Computed values

Calculations on a C atom (in C4H10AlO; bonded to 3 H and C; one of 2 alike) of the adsorbed product of the step Si-H* + AlMe2(OiPr) → Si-AlMe(OiPr)* + CH4 on Si$_{0.5}$Ge$_{0.5}$(100)-(2×1) slab whose dimer atoms each carry one H (adsorbed at a surface density of 0.82 × 10¹⁴ per cm²) with r2SCAN+rVV10 (remark: one random arrangement of the alloy; the product may have lower forms) yield an interatomic distance between bonded C and H atoms of 1.09 angstrom, a C-C bond distance of 1.52 angstrom and a Δz above the uppermost heavy atom of the adsorbate-free surface of 4.1 angstrom.

Calculations on a C atom (bonded to 3 H and C; one of 4 alike) of intact adsorbed Zr(NEtMe)4 on bare β-Si3N4(0001) (coverage 0.67 per nm²) with r2SCAN+rVV10 (remark: the surface is metastable, as it has a lower form; partly dissociated, with a bond stretched by over 18%) yield an interatomic distance between bonded C and H atoms of 1.09 angstrom, a C-C bond distance of 1.52 angstrom and a Δz above the uppermost heavy atom of the adsorbate-free surface of 2.7 angstrom.

Calculations on a C atom (in CH3O; bonded to 3 H and O) of the adsorbed product of the step MeOH → OMe* + H* (MeOH dissociates at a bond to H) on W(110), with half a layer of O in threefold hollows (2×1) (coverage 0.88 per nm²) with r2SCAN+rVV10 (remark: the product may have lower forms) yield an interatomic distance between bonded C and H atoms of 1.09 angstrom, an interatomic distance between bonded C and O atoms of 1.45 angstrom and a Δz above the uppermost heavy atom of the adsorbate-free surface of 1.7 angstrom.

With r2SCAN+rVV10, we obtain for a C atom (in C11H20O2; bonded to 3 H and C; one of 6 alike) of reacted 2,2,6,6-tetramethyl-3,5-heptanedione (enol) (turned into C12H23O2 (with CH3 from the slab, on Si)) on amorphous SiO$_{2}$ terminated with 2.1 OSiMe3 and 2.1 OH per nm² (adsorbed at a surface density of 0.69 × 10¹⁴ per cm²) (remark: one small patch, and a learned potential made the glass; the surface is metastable, as it has a lower form; other products may be lower) an interatomic distance between bonded C and H atoms of 1.09 angstrom, a C-C bond distance of 1.54 angstrom and a Δz above the uppermost heavy atom of the adsorbate-free surface of 4.3 angstrom.

With r2SCAN+rVV10, we obtain for a C atom (bonded to 2 H, N and C) of intact adsorbed HNEtMe on bare Cu(111) (coverage 1.14 per nm²) an interatomic distance between bonded C and H atoms of 1.10 angstrom, an interatomic distance between bonded C and N atoms of 1.48 angstrom, a C-C bond distance of 1.51 angstrom and a Δz above the uppermost heavy atom of the adsorbate-free surface of 3.0 angstrom.

With r2SCAN+rVV10, we obtain for a C atom (bonded to 3 H and O; one of 3 alike) of intact adsorbed SiPh(OMe)3 on clean Mo(110) surface (adsorbed at a surface density of 0.65 × 10¹⁴ per cm²) an interatomic distance between bonded C and H atoms of 1.09 angstrom, an interatomic distance between bonded C and O atoms of 1.45 angstrom and a Δz above the uppermost heavy atom of the adsorbate-free surface of 3.2 angstrom.

With r2SCAN+rVV10, we obtain for a C atom (bonded to 3 H and C) of intact adsorbed acetic acid on bare hexagonal La$_{2}$O$_{3}$(0001) surface (adsorbed at a surface density of 0.83 × 10¹⁴ per cm²) (remark: at best metastable, as a reacted form is lower) an interatomic distance between bonded C and H atoms of 1.09 angstrom, a C-C bond distance of 1.52 angstrom and a Δz above the uppermost heavy atom of the adsorbate-free surface of 2.7 angstrom.

Calculations on a C atom (in C4H10AlO; bonded to 3 H and Al) of reacted AlMe2(OiPr) (split into C4H10AlO (on Hf and O) and CH3 (on Hf)) on bare monoclinic HfO2(001) (coverage 0.95 per nm²) with r2SCAN+rVV10 (remark: the surface is metastable, as it has a lower form; other products may be lower) yield an interatomic distance between bonded C and H atoms of 1.09 angstrom, an interatomic distance between bonded C and Al atoms of 1.95 angstrom and a Δz above the uppermost heavy atom of the adsorbate-free surface of 2.9 angstrom.

Calculations on a surface C atom (bonded to 3 H, and to F of the adsorbate; 2.5 Å above the adsorbate-free surface's top heavy atom) beside reacted ClF3 (split into ClF (with no bond to the surface), CH3F (with CH3 from the slab, with no bond to the surface) and F (on Si)) on Si(111) slab with every first-layer Si terminated by a single CH$_{3}$ (adsorbed at a surface density of 0.87 × 10¹⁴ per cm²) with r2SCAN+rVV10 (remark: other products may be lower) yield an interatomic distance between bonded C and H atoms of 1.09 angstrom and a C–F(ads) bond length of 1.41 angstrom.

Calculations on a C atom (bonded to 3 H and Al; C-Al 1.99 Å) of intact adsorbed AlMe2(OiPr) on OH-terminated m-ZrO$_{2}$($\bar{1}$11) (4.5 bridging OH nm⁻²) (adsorbed at a surface density of 0.75 × 10¹⁴ per cm²) with r2SCAN+rVV10 (remark: a bond of the surface opens) yield an interatomic distance between bonded C and H atoms of 1.10 angstrom and a Δz above the uppermost heavy atom of the adsorbate-free surface of 1.4 angstrom.

Calculations on a C atom (bonded to H and 2 C, and to Ga of the surface) of intact adsorbed Pt(MeCp)Me3 on GaAs(110) (clean surface) (adsorbed at a surface density of 0.74 × 10¹⁴ per cm²) with r2SCAN+rVV10 (remark: partly dissociated, with a bond stretched by over 18%) yield an interatomic distance between bonded C and H atoms of 1.09 angstrom, a minimum C–C bond length of 1.43 angstrom, a longest C-C bond distance of 1.48 angstrom, a C(adsorbate)-Ga(surface) bond distance of 2.15 angstrom and a Δz above the uppermost heavy atom of the adsorbate-free surface of 1.4 angstrom.

Calculations on a C atom (bonded to 3 H and C) of intact adsorbed EtOH on bare amorphous Al2O3 (coverage 0.90 per nm²) with r2SCAN+rVV10 (remark: one small patch, and a learned potential made the glass; at best metastable, as a reacted form is lower) yield an interatomic distance between bonded C and H atoms of 1.09 angstrom, a C-C bond distance of 1.51 angstrom and a Δz above the uppermost heavy atom of the adsorbate-free surface of 1.6 angstrom.